DFT results

iron bismuth oxide (Fe2BiO) (I41/amd) by DFT (r2SCAN) → crystallographic density D_x 7.88 g/cm^3, formation energy with respect to competing phases 403 meV atom⁻¹, E_coh 3.93 eV per atom, total density of states (TDOS) at E_F 0.45 per eV per atom
bismuth oxide (Bi3O4) (P-1) by r2SCAN+rVV10 → crystallographic density D_x 9.31 g/cm^3, formation energy with respect to competing phases 33 meV atom⁻¹, E_coh 3.97 eV per atom
FeAgAl2 (C2/m) by DFT (r2SCAN) → crystallographic density D_x 6.25 g/cm^3, formation energy with respect to competing phases 129 meV atom⁻¹, E_coh 3.74 eV per atom, total density of states (TDOS) at E_F 0.30 per eV per atom
germanium(IV) sulfide (Cmce), treated as non-magnetic by r2SCAN+rVV10 → crystallographic density D_x 3.17 g/cm^3, E_coh 3.79 eV per atom; vs experimental value: GeS2 (orthorhombic, Fdd2): density = 2.942 g/cm³ (287 K); GeS2 (phase not stated): cohesive energy = 3.63 eV per atom (heats of formation)
MgPO4 (C2/m), treated as non-magnetic by r2SCAN+U → crystallographic density D_x 2.74 g/cm^3
LaGeO2(PO4) (P-1), treated as non-magnetic by r2SCAN+rVV10 → crystallographic density D_x 5.56 g/cm^3, E_coh 5.98 eV per atom
AlF (P3) by DFT (r2SCAN) → crystallographic density D_x 2.97 g/cm^3, formation energy with respect to competing phases 50 meV atom⁻¹, E_coh 4.76 eV per atom, total density of states (TDOS) at E_F 0.12 per eV per atom
lithium calcium phosphide (LiCaP) (P63/mmc) by LAK → crystallographic density D_x 2.24 g/cm^3, formation energy with respect to competing phases 21 meV atom⁻¹
V5Si3 (I4/mcm) by DFT (r2SCAN) → crystallographic density D_x 5.48 g/cm^3, formation energy with respect to competing phases -74 meV atom⁻¹, E_coh 5.28 eV per atom, total density of states (TDOS) at E_F 0.58 per eV per atom; vs experimental value: density = 5.27 g/cm³
hafnium ruthenium selenide (HfRu2Se6) (Pnnm) by r2SCAN+rVV10 → crystallographic density D_x 7.59 g/cm^3, formation energy with respect to competing phases 291 meV atom⁻¹, E_coh 4.62 eV per atom, total density of states (TDOS) at E_F 0.30 per eV per atom
strontium lanthanum arsenide (Sr3La2As4) (C2/m) by DFT (r2SCAN) → crystallographic density D_x 4.36 g/cm^3, formation energy with respect to competing phases 107 meV atom⁻¹, E_coh 4.22 eV per atom
Hg2PoS (I-42d) by r2SCAN+rVV10 → crystallographic density D_x 8.54 g/cm^3, formation energy with respect to competing phases 55 meV atom⁻¹, E_coh 1.84 eV per atom, total density of states (TDOS) at E_F 0.01 per eV per atom